First-principles data

Cs single atom + 2 V_S (adjacent, both top layer) in free-standing 1H-WS2 monolayer, binding site reached from above the sheet by r2SCAN+rVV10 => electrons lost by Cs according to Bader charge analysis 0.88 e, Hirshfeld spin moment of Cs 0.01 μ_B, total spin moment M_tot 1 μ_B, minimum Cs–S distance 3.57 Å, minimum Cs–W distance 4.09 Å
one Cs atom on free-standing monolayer 1H-MoS2 with a 21.8° tilt boundary of pentagons and heptagons, with S-S bonds, where it lands by r2SCAN+rVV10 => electrons lost by Cs according to Bader charge analysis 0.91 e, minimum Cs–S distance 3.41 Å